Relaxed structures from a DFT study of a free-standing (111) film of 6 cation layers cut from polar orthorhombic (Pca21) ZrO2; polar axis c, 1×2 cell, with 2 × (OH⁻ added on the positive face and H⁺ added on the negative face), doped with 2 La for Zr and 1 O vacancy per 92 Å² cell

They can include metastable forms, forms that only their symmetry keeps from distorting, and reference structures, such as a clean host or a free molecule. Many lattices were held, and may come from another functional. Learned potentials proposed many of the starting structures, and made any amorphous part.

A film (4 H, 2 La, 97 O and 46 Zr atoms), relaxed in r2SCAN+rVV10:
149
Lattice="7.1749 0 0 7.1432 12.7555 0 0 0 33.3" pbc="T T F"
H 8.622 3.816 7.03
H 9.233 11.586 7.009
O 8.079 3.346 7.67
O 9.16 11.02 7.783
O 4.67 6.387 8.171
O 12.278 12.051 8.224
O 0.527 0.427 8.328
O 8.86 5.849 8.265
O 7.194 8.848 8.389
O 3.725 2.676 8.455
Zr 7.124 11.299 8.926
Zr 3.545 4.918 9.006
O 10.552 8.881 8.974
Zr 1.748 1.829 9.084
Zr 5.429 8.001 9.135
Zr 5.242 1.294 9.205
Zr 8.803 7.728 9.161
Zr 10.778 11.019 9.235
Zr 7.336 4.602 9.348
O 6.781 2.615 9.586
O 3.326 0.316 9.727
O 7.005 6.63 9.844
O 12.688 10.086 9.921
O 9.145 3.789 10.07
O 5.177 4.631 10.144
O 8.587 11.02 10.247
O 10.063 6.433 10.398
O 13.393 12.7 10.478
O 4.564 2.05 11.126
O 8.255 8.43 11.1
O 1.571 1.418 11.159
O 5.197 7.795 11.175
O 10.82 10.997 11.418
O 7.316 4.657 11.534
Zr 3.463 0.432 11.909
Zr 5.419 3.687 12.011
Zr 7.082 6.815 11.979
Zr 12.438 9.753 12.094
Zr 8.942 10.088 12.078
Zr 7.177 0.227 12.242
Zr 8.888 3.342 12.171
O 3.396 4.486 12.337
Zr 10.799 6.604 12.264
O 6.925 10.861 12.394
O 6.982 2.286 12.771
O 10.57 8.675 12.752
O 5.497 5.771 12.917
O 9.055 12.154 12.925
O 5.135 0.172 13.061
O 8.772 6.553 13.059
O 2.841 1.973 13.324
O 6.438 8.385 13.303
O 5.19 3.43 14.144
O 8.23 4.056 14.109
O 11.776 10.446 14.069
O 8.759 9.815 14.172
O 7.253 0.268 14.485
O 10.855 6.65 14.499
Zr 7.049 2.449 14.915
Zr 10.633 8.842 14.897
Zr 8.978 5.712 15.018
Zr 12.523 12.091 15.002
Zr 5.265 5.356 15.091
Zr 8.825 11.759 15.104
Zr 3.592 2.245 15.198
O 6.955 6.497 15.229
Zr 7.165 8.632 15.191
O 3.374 0.118 15.264
O 3.39 4.296 15.731
O 6.946 10.684 15.734
O 5.456 1.42 15.872
O 9.036 7.798 15.86
O 1.581 2.163 16.01
O 5.156 8.553 15.991
O 6.426 4.018 16.294
O 10.024 10.406 16.284
O 8.753 5.441 17.106
O 4.633 6.064 17.06
O 12.33 11.842 17.127
O 8.21 12.446 17.067
O 7.23 8.664 17.447
O 3.66 2.284 17.466
Zr 3.454 4.457 17.87
Zr 7.021 10.855 17.867
Zr 1.786 1.361 17.995
Zr 8.83 7.386 18.018
Zr 5.352 7.739 17.953
Zr 5.258 1.012 18.059
O 6.955 2.126 18.164
Zr 7.152 4.247 18.179
O 10.53 8.512 18.171
Zr 10.739 10.661 18.166
O 6.947 6.314 18.664
O 10.523 12.712 18.721
O 12.603 9.829 18.834
O 9.027 3.448 18.858
O 5.139 4.185 19.005
O 8.73 10.548 18.954
O 10 6.032 19.203
O 13.601 12.417 19.257
O 4.731 1.695 20.03
O 8.276 8.037 19.993
O 1.54 1.129 20.107
O 5.157 7.501 20.074
O 7.184 4.27 20.462
O 10.803 10.672 20.457
Zr 7.022 6.476 20.771
Zr 3.483 0.154 20.867
Zr 8.92 9.754 20.901
Zr 5.323 3.39 21.009
Zr 12.407 9.408 21.032
Zr 8.838 3.003 21.091
Zr 10.687 6.312 21.061
O 3.366 4.178 21.156
O 6.934 10.535 21.159
Zr 14.228 12.693 21.156
O 10.496 8.369 21.599
O 6.891 2 21.731
O 5.394 5.594 21.837
O 8.965 11.89 21.812
O 8.633 5.996 21.913
O 12.284 12.485 21.983
O 2.991 1.698 22.125
O 6.628 8.049 22.127
O 8.84 9.599 23.024
O 12.047 9.775 23.114
O 5.269 3.412 23.22
O 8.516 3.492 23.167
O 10.623 6.47 23.217
O 0.133 0.131 23.529
Zr 10.548 8.45 23.73
Zr 6.845 2.183 23.864
Zr 8.837 5.441 23.916
Zr 8.691 11.464 23.9
Zr 5.077 5.419 23.973
Zr 6.95 8.55 24.032
La 12.337 11.817 24.334
La 3.278 2.259 24.362
O 6.951 5.238 24.614
O 5.259 7.55 24.619
O 8.623 7.504 24.553
O 10.114 12.624 24.552
O 3.369 4.644 24.89
O 7.127 10.424 24.867
O 5.403 1.377 24.977
O 10.306 10.004 25.206
O 8.197 2.256 25.484
H 9.957 9.793 26.077
H 7.879 1.843 26.291

A film (4 H, 2 La, 97 O and 46 Zr atoms), relaxed in r2SCAN+rVV10:
149
Lattice="7.1749 0 0 7.1432 12.7555 0 0 0 33.1" pbc="T T F"
H 8.625 3.825 7.015
H 9.235 11.596 6.991
O 8.082 3.357 7.658
O 9.162 11.037 7.77
O 4.675 6.399 8.154
O 12.283 12.063 8.209
O 0.523 0.443 8.318
O 8.866 5.861 8.251
O 3.73 2.689 8.441
O 7.199 8.863 8.376
Zr 7.127 11.311 8.916
Zr 3.55 4.929 8.992
O 10.558 8.895 8.954
Zr 1.753 1.841 9.074
Zr 8.81 7.741 9.147
Zr 5.434 8.014 9.116
Zr 5.25 1.305 9.189
Zr 10.783 11.032 9.219
Zr 7.341 4.616 9.334
O 6.785 2.629 9.578
O 3.331 0.329 9.711
O 7.01 6.644 9.827
O 12.692 10.099 9.907
O 9.15 3.801 10.056
O 5.182 4.645 10.129
O 8.592 11.033 10.235
O 10.068 6.446 10.383
O 13.394 12.712 10.467
O 1.575 1.429 11.145
O 4.568 2.064 11.111
O 8.262 8.443 11.084
O 5.202 7.809 11.159
O 10.825 11.008 11.403
O 7.321 4.672 11.517
Zr 3.47 0.444 11.894
Zr 5.423 3.7 11.994
Zr 7.085 6.829 11.962
Zr 12.441 9.765 12.08
Zr 8.948 10.1 12.066
Zr 7.183 0.237 12.231
Zr 8.891 3.355 12.157
Zr 10.803 6.618 12.25
O 3.4 4.499 12.324
O 6.93 10.872 12.381
O 10.576 8.688 12.741
O 6.986 2.298 12.756
O 5.501 5.784 12.902
O 9.062 12.164 12.912
O 5.14 0.185 13.049
O 8.775 6.568 13.044
O 2.845 1.985 13.307
O 6.444 8.398 13.288
O 5.194 3.442 14.128
O 8.23 4.071 14.093
O 11.78 10.457 14.057
O 8.765 9.824 14.159
O 7.26 0.279 14.471
O 10.86 6.665 14.486
Zr 7.052 2.464 14.897
Zr 10.636 8.854 14.891
Zr 8.981 5.728 15.001
Zr 12.531 12.098 14.99
Zr 5.27 5.37 15.077
Zr 8.833 11.768 15.092
Zr 3.604 2.257 15.173
O 6.956 6.51 15.214
Zr 7.17 8.644 15.177
O 3.38 0.132 15.253
O 3.389 4.311 15.709
O 6.955 10.692 15.721
O 5.465 1.428 15.855
O 9.038 7.807 15.851
O 1.588 2.175 15.985
O 5.16 8.568 15.983
O 6.426 4.029 16.284
O 10.026 10.418 16.278
O 4.638 6.075 17.047
O 8.744 5.451 17.088
O 12.338 11.843 17.109
O 8.209 12.457 17.051
O 3.669 2.3 17.437
O 7.238 8.677 17.437
Zr 3.457 4.473 17.843
Zr 5.358 7.757 17.948
Zr 7.029 10.855 17.861
Zr 5.268 1.024 18.032
Zr 1.796 1.375 17.951
Zr 8.824 7.397 18.019
O 6.968 2.14 18.153
Zr 7.16 4.274 18.17
O 10.524 8.522 18.16
Zr 10.756 10.657 18.166
O 6.944 6.341 18.672
O 10.532 12.72 18.684
O 9.036 3.451 18.837
O 12.619 9.83 18.838
O 5.143 4.191 18.985
O 8.738 10.573 18.969
O 9.982 6.027 19.175
O 13.597 12.428 19.225
O 4.711 1.711 20.003
O 5.115 7.52 20.049
O 8.285 8.064 20.018
O 1.586 1.126 20.079
O 7.203 4.284 20.436
O 10.841 10.698 20.446
Zr 3.498 0.16 20.808
Zr 7 6.527 20.803
Zr 8.963 9.771 20.93
Zr 8.853 3.035 21.047
Zr 5.337 3.421 20.971
Zr 10.7 6.357 21.018
O 3.361 4.18 21.142
Zr 12.429 9.405 21.105
Zr 7.171 12.689 21.078
O 6.946 10.557 21.168
O 6.898 2.008 21.631
O 10.517 8.412 21.66
O 5.381 5.542 21.768
O 9.031 11.874 21.767
O 8.624 6.018 21.882
O 12.343 12.508 21.959
O 2.991 1.688 22.112
O 6.445 8.017 22.168
O 8.775 9.62 23.048
O 10.641 6.422 23.103
O 8.492 3.469 23.176
O 0.184 0.124 23.304
O 5.35 3.395 23.26
O 11.972 9.975 23.258
Zr 6.922 2.126 23.733
Zr 10.508 8.42 23.846
Zr 5.037 5.449 23.934
Zr 8.892 5.472 23.87
Zr 8.774 11.441 23.897
Zr 12.535 11.941 23.908
La 3.366 2.188 24.308
O 10.49 12.393 24.333
La 6.913 8.519 24.403
O 6.951 5.594 24.471
O 8.937 7.379 24.689
O 5.476 1.131 24.782
O 3.389 4.564 24.829
O 4.877 7.485 24.828
O 6.933 10.916 24.835
O 9.746 9.952 25.283
O 1.105 1.945 25.376
H 7.926 1.432 26.109
H 10.222 10.259 26.057

A film (4 H, 2 La, 97 O and 46 Zr atoms), relaxed in r2SCAN+rVV10:
149
Lattice="7.1749 0 0 7.1432 12.7555 0 0 0 33.3" pbc="T T F"
H 8.607 3.839 7.034
H 9.218 11.606 7.013
O 8.063 3.371 7.676
O 9.144 11.046 7.791
O 4.656 6.414 8.178
O 12.264 12.074 8.23
O 0.507 0.453 8.338
O 8.846 5.875 8.272
O 7.18 8.876 8.398
O 3.711 2.702 8.462
Zr 7.109 11.321 8.935
Zr 3.531 4.943 9.011
O 10.539 8.907 8.98
Zr 1.733 1.854 9.092
Zr 5.415 8.028 9.144
Zr 5.23 1.317 9.211
Zr 8.79 7.754 9.169
Zr 10.763 11.044 9.242
Zr 7.322 4.629 9.354
O 6.767 2.641 9.594
O 3.312 0.341 9.733
O 6.991 6.657 9.851
O 12.674 10.111 9.931
O 9.13 3.816 10.075
O 5.165 4.656 10.148
O 8.572 11.044 10.256
O 10.051 6.459 10.405
O 13.376 12.723 10.486
O 4.55 2.076 11.131
O 8.246 8.453 11.108
O 1.556 1.443 11.165
O 5.184 7.822 11.186
O 10.806 11.02 11.426
O 7.302 4.685 11.54
Zr 3.45 0.457 11.916
Zr 5.403 3.714 12.011
Zr 7.069 6.842 11.988
Zr 12.423 9.777 12.108
Zr 8.93 10.112 12.088
Zr 7.161 0.249 12.25
Zr 8.873 3.369 12.177
O 3.384 4.511 12.34
Zr 10.782 6.631 12.274
O 6.912 10.885 12.403
O 6.966 2.313 12.774
O 10.559 8.7 12.767
O 5.481 5.798 12.925
O 9.041 12.178 12.933
O 5.119 0.197 13.07
O 8.758 6.577 13.072
O 2.826 2 13.328
O 6.43 8.411 13.316
O 5.173 3.457 14.15
O 8.217 4.085 14.116
O 11.759 10.471 14.085
O 8.749 9.838 14.182
O 7.238 0.291 14.493
O 10.839 6.678 14.514
Zr 7.031 2.477 14.909
Zr 10.618 8.865 14.918
Zr 8.959 5.745 15.039
Zr 12.51 12.111 15.02
Zr 5.251 5.384 15.095
Zr 8.811 11.78 15.112
Zr 3.581 2.274 15.198
O 6.941 6.52 15.24
Zr 7.154 8.657 15.21
O 3.356 0.147 15.278
O 3.369 4.329 15.741
O 6.939 10.703 15.748
O 5.442 1.447 15.878
O 9.019 7.824 15.882
O 1.563 2.185 16.002
O 5.147 8.581 16.009
O 6.42 4.044 16.298
O 9.994 10.43 16.305
O 8.74 5.487 17.141
O 4.644 6.083 17.068
O 12.313 11.855 17.128
O 8.183 12.468 17.077
O 3.637 2.314 17.461
O 7.222 8.688 17.479
Zr 3.444 4.5 17.877
Zr 7.014 10.867 17.892
Zr 1.765 1.386 17.957
Zr 5.342 7.765 17.977
Zr 5.236 1.039 18.052
Zr 8.821 7.416 18.078
O 6.943 2.153 18.179
Zr 7.116 4.294 18.188
O 10.521 8.533 18.163
Zr 10.708 10.658 18.194
O 6.935 6.36 18.716
O 10.502 12.723 18.692
O 9.004 3.479 18.853
O 12.591 9.857 18.872
O 5.118 4.191 18.995
O 8.704 10.588 19.023
O 10.045 6.064 19.244
O 13.545 12.437 19.245
O 4.665 1.712 20.029
O 1.553 1.131 20.088
O 5.114 7.551 20.08
O 8.326 8.079 20.066
O 7.163 4.297 20.46
O 10.765 10.674 20.486
Zr 3.449 0.139 20.8
Zr 6.97 6.54 20.839
Zr 8.779 3.039 20.989
Zr 5.288 3.428 21.021
Zr 10.671 6.358 21.138
Zr 12.436 9.412 21.076
Zr 8.921 9.78 21.051
Zr 14.256 12.714 21.102
O 3.299 4.189 21.217
O 6.957 10.574 21.187
O 6.87 2.009 21.63
O 5.337 5.59 21.805
O 10.547 8.402 21.751
O 8.652 6.014 21.88
O 8.977 11.998 21.877
O 12.198 12.401 21.948
O 3.013 1.726 22.14
O 6.547 8.067 22.148
O 8.354 3.466 23.066
O 5.234 3.279 23.158
O 8.9 9.771 23.216
O 12.158 9.902 23.203
O 7.063 0.115 23.261
O 10.506 6.523 23.482
Zr 6.859 2.089 23.789
Zr 8.912 5.269 23.796
Zr 10.679 8.599 23.895
Zr 3.351 2.223 24.042
Zr 8.689 11.798 24.005
Zr 12.435 11.849 23.951
La 5.238 5.391 24.378
La 7.013 8.665 24.39
O 5.011 1.121 24.567
O 1.715 1.174 24.624
O 7.445 6.234 24.609
O 10.562 11.553 24.657
O 3.16 4.106 24.833
O 6.97 11.03 24.914
O 4.952 7.81 25.038
O 6.724 3.475 25.385
O 9.301 8.53 25.484
H 7.257 3.41 26.181
H 9.621 8.113 26.287

A film (4 H, 2 La, 97 O and 46 Zr atoms), relaxed in r2SCAN+rVV10:
149
Lattice="7.1749 0 0 7.1432 12.7555 0 0 0 33.4" pbc="T T F"
H 9.299 10.68 6.979
H 8.633 3.569 7.318
O 9.133 10.952 7.885
O 8.093 3.091 7.956
O 4.654 6.176 8.423
O 7.2 8.664 8.533
O 12.305 11.855 8.494
O 8.852 5.622 8.551
O 3.785 2.519 8.802
O 0.257 0.181 9.042
Zr 7.171 10.857 9.036
O 10.555 8.71 9.1
Zr 3.534 4.713 9.294
Zr 5.287 1.01 9.403
Zr 1.738 1.662 9.385
Zr 8.834 7.513 9.416
Zr 5.415 7.803 9.359
Zr 10.734 10.828 9.469
Zr 7.315 4.426 9.691
O 3.26 0.202 9.897
O 6.671 2.483 9.855
O 6.978 6.487 10.069
O 12.695 9.916 10.051
O 8.653 10.706 10.298
O 9.132 3.598 10.36
O 5.109 4.498 10.508
O 10.062 6.297 10.667
O 5.438 0.322 11.318
O 8.281 8.286 11.278
O 1.54 1.304 11.395
O 5.183 7.709 11.403
O 10.812 10.84 11.608
O 7.363 4.61 11.822
Zr 3.398 0.315 12.193
Zr 7.097 6.749 12.246
O 3.811 2.28 12.327
Zr 12.467 9.655 12.316
Zr 8.885 9.97 12.332
O 6.854 10.904 12.271
Zr 5.301 3.757 12.428
Zr 7.205 0.292 12.459
Zr 8.881 3.244 12.537
Zr 10.751 6.607 12.578
O 6.712 2.315 12.894
O 3.262 4.576 12.886
O 8.944 11.985 12.874
O 10.566 8.663 13.026
O 5.475 5.798 13.189
O 8.753 6.597 13.38
O 6.575 8.4 13.49
O 1.677 1.623 13.894
O 3.926 0.101 14.258
O 12.034 10.33 14.256
O 6.777 0.125 14.43
O 8.756 9.805 14.426
O 5.343 3.609 14.523
O 8.291 4.053 14.477
O 10.882 6.737 14.809
Zr 7.059 2.415 15.139
Zr 10.68 8.897 15.178
La 3.496 2.351 15.329
La 8.828 12.064 15.34
Zr 9.012 5.788 15.351
Zr 5.316 5.463 15.501
O 7.011 6.566 15.517
Zr 7.187 8.695 15.487
Zr 12.423 11.909 15.521
O 3.405 4.513 16.132
O 9.069 7.923 16.199
O 6.939 10.71 16.161
O 5.524 1.313 16.269
O 5.201 8.519 16.272
O 1.372 1.93 16.44
O 10.513 10.695 16.421
O 6.51 4.048 16.639
O 8.759 5.586 17.473
O 4.771 6.113 17.456
O 12.371 11.929 17.594
O 8.282 12.439 17.629
O 3.619 2.346 17.835
O 7.235 8.709 17.802
Zr 3.46 4.554 18.25
Zr 5.389 7.824 18.335
Zr 7.064 10.921 18.304
Zr 5.267 1.131 18.432
Zr 1.77 1.453 18.434
Zr 8.842 7.482 18.411
O 10.56 8.612 18.418
Zr 7.143 4.359 18.521
Zr 10.775 10.726 18.542
O 6.94 2.234 18.687
O 3.394 0.02 19.111
O 6.979 6.406 19.098
O 9.02 3.565 19.205
O 12.603 9.893 19.218
O 5.148 4.241 19.347
O 8.793 10.502 19.309
O 10.09 6.162 19.577
O 13.619 12.512 19.661
O 4.65 1.776 20.439
O 8.289 8.119 20.41
O 1.621 1.221 20.542
O 5.189 7.599 20.472
O 7.225 4.391 20.82
O 10.818 10.756 20.802
Zr 3.476 0.204 21.223
Zr 7.04 6.574 21.204
Zr 5.375 3.441 21.335
Zr 8.965 9.804 21.339
Zr 7.188 0.025 21.514
Zr 8.816 3.16 21.471
O 3.362 4.242 21.525
Zr 3.584 6.399 21.475
Zr 12.409 9.517 21.458
O 6.964 10.593 21.499
O 6.943 2.038 22.084
O 10.535 8.412 22.068
O 5.423 5.568 22.164
O 9.009 11.923 22.174
O 8.761 6.198 22.277
O 12.332 12.572 22.305
O 2.926 1.777 22.634
O 6.506 8.149 22.605
O 5.188 3.279 23.44
O 8.204 3.798 23.407
O 8.766 9.636 23.442
O 11.786 10.169 23.402
O 0.086 0.066 23.787
O 3.652 6.451 23.762
Zr 8.925 5.564 24.227
Zr 12.491 11.936 24.247
Zr 7.03 2.183 24.288
Zr 5.165 5.108 24.286
Zr 10.612 8.553 24.279
Zr 8.742 11.47 24.292
Zr 3.426 2.088 24.53
Zr 7.007 8.451 24.515
O 6.895 6.147 24.559
O 10.462 12.515 24.586
O 5.295 1.199 25.032
O 3.29 4.235 25.012
O 8.872 7.57 25.031
O 6.867 10.594 25.012
O 1.566 1.856 25.276
O 5.147 8.213 25.261
O 6.277 3.74 25.652
O 9.86 10.102 25.652
H 6.776 4.031 26.418
H 10.354 10.393 26.421

A film (4 H, 2 La, 97 O and 46 Zr atoms), relaxed in r2SCAN+rVV10:
149
Lattice="7.1749 0 0 7.1432 12.7555 0 0 0 33.4" pbc="T T F"
H 9.223 10.861 7.012
H 8.472 3.61 7.311
O 9.067 11.142 7.916
O 7.943 3.174 7.988
O 4.627 6.34 8.366
O 8.833 5.766 8.492
O 7.166 8.819 8.522
O 12.276 12.049 8.586
O 3.725 2.666 8.761
O 10.53 8.871 9.089
Zr 7.113 11.053 9.059
O 0.223 0.353 9.2
Zr 3.514 4.863 9.259
Zr 5.394 7.941 9.321
Zr 1.72 1.789 9.444
Zr 8.807 7.661 9.37
Zr 10.709 10.996 9.494
Zr 5.16 1.247 9.603
Zr 7.264 4.582 9.622
O 3.188 0.312 9.928
O 6.605 2.657 10.033
O 6.984 6.633 10.026
O 12.678 10.044 10.082
O 9.088 3.755 10.302
O 8.592 10.864 10.334
O 5.131 4.731 10.426
O 10.038 6.441 10.612
O 8.265 8.401 11.272
O 5.446 0.163 11.394
O 5.185 7.786 11.372
O 1.578 1.452 11.472
O 4.182 2.288 11.52
O 10.774 10.922 11.628
O 7.326 4.737 11.765
Zr 7.091 6.843 12.213
Zr 3.443 0.514 12.284
Zr 5.391 3.745 12.271
Zr 12.445 9.734 12.28
Zr 8.903 10.064 12.303
Zr 7.196 0.299 12.397
Zr 8.878 3.423 12.447
O 6.911 10.879 12.38
Zr 10.787 6.638 12.504
O 3.339 4.589 12.637
O 6.858 2.322 12.883
O 8.973 12.139 12.934
O 10.594 8.687 12.995
O 5.495 5.816 13.179
O 8.771 6.664 13.324
O 6.485 8.419 13.513
O 2.531 2.058 13.734
O 11.938 10.403 14.237
O 4.018 0.24 14.309
O 8.219 4.238 14.342
O 6.852 0.09 14.418
O 5.116 3.509 14.407
O 8.773 9.774 14.399
O 10.858 6.709 14.765
Zr 10.67 8.878 15.121
La 7.134 2.417 15.317
Zr 8.981 5.804 15.293
La 8.901 12.005 15.348
Zr 3.692 2.315 15.445
Zr 5.26 5.437 15.377
Zr 7.186 8.679 15.45
O 6.969 6.569 15.51
Zr 12.475 11.894 15.491
O 3.339 4.327 16.033
O 6.971 10.678 16.138
O 9.075 7.908 16.184
O 5.26 1.221 16.274
O 1.962 1.603 16.266
O 5.185 8.553 16.26
O 10.487 10.647 16.451
O 6.298 4.206 16.702
O 8.749 5.52 17.426
O 4.578 6.162 17.364
O 12.406 11.868 17.585
O 8.145 12.491 17.618
O 3.739 2.426 17.84
O 7.242 8.689 17.78
Zr 3.487 4.535 18.188
O 7.028 2.197 18.292
Zr 5.369 7.795 18.267
Zr 7.067 10.881 18.276
Zr 5.307 1.073 18.425
Zr 1.878 1.428 18.376
Zr 8.845 7.447 18.354
Zr 7.157 4.365 18.519
O 10.545 8.595 18.452
Zr 10.797 10.685 18.522
O 3.405 0.014 19.047
O 6.961 6.398 19.034
O 9.029 3.503 19.16
O 12.618 9.849 19.208
O 8.806 10.538 19.293
O 5.168 4.269 19.352
O 10.034 6.114 19.566
O 13.585 12.514 19.67
O 4.685 1.764 20.391
O 5.182 7.555 20.433
O 8.271 8.115 20.367
O 1.625 1.192 20.488
O 7.243 4.358 20.765
O 10.838 10.753 20.78
Zr 3.491 0.181 21.191
Zr 7.042 6.566 21.155
Zr 5.374 3.437 21.317
Zr 8.971 9.788 21.297
Zr 8.83 3.127 21.437
Zr 3.585 6.375 21.434
Zr 12.417 9.482 21.415
Zr 0.028 0.001 21.497
O 3.367 4.219 21.511
O 6.969 10.578 21.478
O 6.955 2.021 22.047
O 10.538 8.394 22.025
O 5.44 5.544 22.137
O 9.028 11.907 22.148
O 8.754 6.186 22.244
O 12.332 12.572 22.288
O 2.942 1.751 22.591
O 6.507 8.123 22.564
O 5.194 3.257 23.416
O 8.21 3.778 23.367
O 8.771 9.615 23.403
O 11.793 10.15 23.367
O 3.654 6.429 23.721
O 0.093 0.044 23.759
Zr 8.928 5.545 24.191
Zr 10.617 8.532 24.236
Zr 12.493 11.912 24.218
Zr 7.035 2.164 24.256
Zr 5.169 5.093 24.256
Zr 8.749 11.444 24.263
Zr 3.437 2.067 24.496
O 6.901 6.127 24.535
Zr 7.013 8.429 24.475
O 10.467 12.497 24.562
O 5.302 1.179 25.006
O 3.295 4.215 24.979
O 8.878 7.551 24.994
O 6.876 10.569 24.983
O 1.575 1.841 25.236
O 5.152 8.187 25.218
O 6.287 3.722 25.62
O 9.87 10.077 25.617
H 6.788 4.015 26.385
H 10.362 10.364 26.388

A film (4 H, 2 La, 97 O and 46 Zr atoms), relaxed in r2SCAN+rVV10:
149
Lattice="7.1749 0 0 7.1432 12.7555 0 0 0 33.2" pbc="T T F"
H 9.271 11.473 6.978
H 8.652 3.804 7.061
O 8.113 3.34 7.709
O 9.176 11.054 7.838
O 4.712 6.384 8.206
O 8.915 5.837 8.298
O 12.321 12.006 8.253
O 0.457 0.46 8.396
O 7.238 8.844 8.431
O 3.794 2.695 8.485
Zr 3.603 4.89 9.024
O 10.599 8.873 8.991
Zr 7.145 11.287 8.981
Zr 1.788 1.815 9.114
Zr 5.335 1.268 9.226
Zr 8.854 7.724 9.191
Zr 5.472 7.996 9.176
Zr 10.815 11.01 9.275
Zr 7.401 4.608 9.391
O 3.378 0.319 9.731
O 6.823 2.644 9.655
O 7.057 6.633 9.877
O 12.731 10.076 9.969
O 9.207 3.767 10.104
O 5.238 4.652 10.172
O 8.634 11.003 10.28
O 10.088 6.416 10.439
O 13.403 12.68 10.546
O 1.561 1.376 11.134
O 4.65 2.029 11.14
O 8.323 8.422 11.139
O 5.238 7.802 11.22
O 10.862 10.982 11.458
O 7.385 4.672 11.592
Zr 3.518 0.416 11.926
Zr 5.487 3.674 11.991
Zr 7.161 6.843 12.011
Zr 8.975 10.105 12.13
Zr 8.945 3.31 12.195
Zr 12.48 9.748 12.156
Zr 7.214 0.238 12.313
Zr 10.821 6.601 12.29
O 3.479 4.464 12.376
O 6.961 10.863 12.43
O 10.594 8.679 12.797
O 7.067 2.32 12.85
O 5.554 5.811 12.911
O 9.082 12.132 12.962
O 5.179 0.189 13.145
O 2.845 1.892 13.184
O 8.805 6.511 13.158
O 6.519 8.383 13.36
O 11.826 10.444 14.137
O 5.353 3.558 14.155
O 8.77 9.805 14.243
O 8.57 3.953 14.324
O 3.734 6.648 14.506
O 7.308 0.301 14.57
Zr 10.663 8.867 14.933
Zr 7.03 2.466 15.038
Zr 5.389 5.42 14.984
Zr 12.529 12.122 15.109
Zr 9.077 5.765 15.17
Zr 8.842 11.736 15.191
O 3.381 0.038 15.327
La 3.479 2.418 15.273
O 7.046 6.492 15.337
Zr 7.203 8.655 15.288
O 6.921 10.681 15.823
O 5.174 8.389 15.933
O 9.118 7.772 15.994
O 5.561 1.4 16.08
O 3.738 4.817 16.219
O 1.334 2.283 16.4
O 6.393 4.12 16.379
O 10.05 10.365 16.369
O 8.234 12.401 17.177
O 8.722 5.393 17.282
O 12.292 11.82 17.251
O 7.27 8.71 17.531
O 3.566 2.256 17.733
Zr 6.961 10.822 18.003
La 5.163 7.574 18.131
Zr 5.193 0.984 18.194
Zr 1.676 1.295 18.191
Zr 3.306 4.348 18.214
Zr 8.712 7.392 18.204
Zr 7.117 4.205 18.27
Zr 10.651 10.669 18.303
O 10.271 8.64 18.426
O 6.842 2.137 18.489
O 7.028 6.232 18.94
O 10.484 12.693 18.894
O 5.133 4.308 19.044
O 12.527 9.836 18.99
O 8.921 3.42 19.085
O 8.624 10.637 19.186
O 10.253 6.165 19.251
O 13.58 12.428 19.379
O 4.616 1.694 20.215
O 8.181 8.043 20.204
O 1.558 1.12 20.311
O 5.178 7.502 20.44
O 7.15 4.272 20.631
O 10.747 10.685 20.609
Zr 3.412 0.113 21.008
Zr 6.999 6.477 21.043
Zr 5.328 3.348 21.121
Zr 8.888 9.738 21.107
O 3.318 4.165 21.182
Zr 8.747 3.047 21.279
Zr 3.569 6.327 21.295
Zr 12.341 9.453 21.259
O 6.879 10.53 21.346
Zr 14.272 12.675 21.266
O 6.899 1.936 21.878
O 10.45 8.334 21.86
O 5.372 5.454 21.986
O 8.947 11.862 21.973
O 8.742 6.083 22.056
O 12.273 12.497 22.079
O 2.876 1.709 22.413
O 6.502 8.079 22.447
O 5.127 3.183 23.213
O 8.159 3.709 23.21
O 8.723 9.579 23.232
O 11.727 10.089 23.2
O 3.613 6.366 23.55
O 7.166 12.737 23.566
Zr 8.881 5.48 24.028
Zr 12.443 11.854 24.026
Zr 6.976 2.084 24.073
Zr 5.122 5.011 24.089
Zr 10.554 8.481 24.069
Zr 8.686 11.399 24.082
Zr 3.373 1.987 24.319
Zr 6.957 8.388 24.335
O 6.855 6.039 24.372
O 10.414 12.445 24.365
O 5.244 1.112 24.825
O 3.24 4.148 24.802
O 8.827 7.484 24.817
O 6.811 10.523 24.813
O 1.513 1.754 25.062
O 5.087 8.133 25.06
O 6.212 3.633 25.444
O 9.804 10.027 25.445
H 6.724 3.933 26.198
H 10.293 10.306 26.222
